ZrPtSn (F-43m), -1.5% uniaxial strain along [001] / PET-OMAD-S (machine-learned potential) / volume 21.1 Å³ per atom
TiSn2 (I4/mmm, tetragonal) / GGA-PBEsol / resistivity times mean free path, ρλ (in the basal plane) 9.032 10⁻¹⁶ Ω m² / resistivity times mean free path, ρλ (along c) 10.18 10⁻¹⁶ Ω m²
ordered Nb0.875Ta0.125 (I4/mmm, tetragonal) / GGA-PBEsol / density of states within about 0.2 eV of the Fermi level 1.482 states/eV per atom / shear modulus (Hill average) 35.08 GPa / Young's modulus (Hill average) 99.03 GPa / elastic constant C11 230.4 GPa / elastic constant C12 186.2 GPa / elastic constant C13 142.9 GPa
ZrNi4Ag (F-43m, cubic), (001)-plane biaxial strain: +1.2% / MVS / calculated band gap 0.00 eV
Cd2Mg3STe4 (R3m) / GGA-PBEsol / lowest optical phonon at the zone centre (negative if imaginary) 21.82 cm⁻¹
SrSc2S2Se2 (Cccm, orthorhombic) / HSE06 hybrid DFT / calculated band gap 3.17 eV
ordered Cd0.75Hg0.25S0.5Se0.5 (R3m, rhombohedral) / PET-MAD-S 1.6 (machine-learned potential) / bulk modulus 52 GPa
BaYCu2Ge2 (P-3m1) / PET-OMat-S (machine-learned potential) / shear modulus (Hill average) 33.89 GPa / Young's modulus (Hill average) 85.91 GPa / elastic constant C11 127.1 GPa / elastic constant C12 26.90 GPa / elastic constant C13 43.65 GPa / elastic constant C33 78.91 GPa
ZrNi4Sn (F-43m, cubic), fixed ZrNi4Zn cell / GGA-PBEsol / density of states within about 0.2 eV of the Fermi level 0.876 states/eV per atom / Drude plasma energy (mean over directions) 2.543 eV / resistivity times mean free path, ρλ (mean over directions) 14.88 10⁻¹⁶ Ω m²
V6AlSn (Amm2, orthorhombic) / PET-OMat-S (machine-learned potential) (remark: without LO-TO splitting) / top optical phonon 350 cm⁻¹
ordered Cs0.5K0.5CdCl2Br (I4/mmm, tetragonal) / GAM / volume 32.4 Å³ per atom
CsSrTlCl6 (P312, trigonal) / GGA-PBEsol (remark: doubtful) / hole mass (harmonic mean over directions) 5.006 m_e